Computed values

Compound; Space group; Case; expt.; Functional; Remark; Static relative permittivity
tetragonal BeLiVO4; I-4; +0.75% biaxial strain parallel to (100); -; PBEsol; -; 7.7
cubic NaLuRuH6; F-43m; sheared by +4.5% between the [110] and [001] axes; -; PBEsol; -; 12.8
trigonal Cs2LiInCl6; P-3m1; -; -; r2SCAN+D3(BJ)-ATM; -; 7.1
triclinic InAu2AsS4; P1; pressurized to 6 GPa; -; PBEsol; doubtful; 23.3
cubic Sr3AsBr3; Pm-3m; -; -; LDA; doubtful; 10.9
In2S2Te; I41md; -; -; PBEsol; -; 9.0
tetragonal Zn4As2IBr; I-4; -; -; r2SCAN; -; 15.8
tetragonal Zr2N2O; I4/mmm; -; -; r2SCAN+D3(BJ)-ATM; -; 13.9
tetragonal MgZnGeS4; I-4; uniaxial [110] strain of +2.4%, laterally clamped; -; PBEsol; -; 8.8
Zn2SSe; P-4m2; -; -; PBEsol; -; 9.7
Cd2Zn4SeS5; P1; +1% uniaxial strain along [001]; -; PBEsol; -; 9.7
rhombohedral Ba2NF; R-3m; pressurized to 8 GPa; -; r2SCAN; doubtful; 63.2
orthorhombic Ba2S3; Cmc21; -; -; PBEsol; -; 18.8
orthorhombic Cs3Br2Cl; Cmcm; -; -; r2SCAN+D4; -; 5.3
rhombohedral MgHgZn2S4; R3m; -; -; PBEsol; doubtful; 10.8
HgAs2; Pna21; -; -; r2SCAN; doubtful; 20.6
monoclinic Ga2Si2O7; C2/m; -; -; r2SCAN; doubtful: two programs disagree under PBEsol; 12.4
monoclinic CaWO4; P2/c; +1.6% biaxial strain parallel to (100); unstrained CaWO4 (I41/a): static permittivity = 10 (ceramic, microwave frequency); r2SCAN; -; 13.8
CsK3H4O4; P1; -; -; r2SCAN; -; 9.7
tetragonal KLi2VO4; I-42m; pressurized to 2.5 GPa; -; PBEsol; -; 7.8
Rb2Sc2F4Br3Cl; I4mm; -4.5% biaxial strain in the (001) plane, other dimensions held; -; PBEsol; -; 8.4
Cs2MgI2Cl2; I4/mmm; -; -; r2SCAN; -; 13.3
paraelectric BaAl2O4; -; -; -; r2SCAN+D3(BJ)-ATM; -; 12.2
trigonal CsScS2O8; P-3m1; -; -; r2SCAN+D3(BJ)-ATM; -; 6.7
rhombohedral Ca4TeSe3; R-3m; -; -; r2SCAN; -; 11.4
AgZnPO4; I-4; -; -; PBEsol; -; 7.2
trigonal SrV2PdO8; P-3; -; -; r2SCAN; -; 17.0
tetragonal Lu2AsPO8; I-4m2; -; -; PBEsol; -; 9.8
trigonal BaBiSbO6; P312; lattice parameters set to BaBiAsO6 values; -; r2SCAN; -; 9.6
scheelite-type BaWO4; I41/a; +1% biaxial strain in the (001) plane; unstrained BaWO4 (I41/a): static permittivity = 8.2 (ceramic, microwave frequency, sintered); r2SCAN; -; 8.8
tetragonal GaAl2N3; I-4m2; uniaxial strain ε = -3% along [001]; -; PBEsol; -; 9.0
CsLiS2; Imm2; -; -; PBEsol; -; 5.1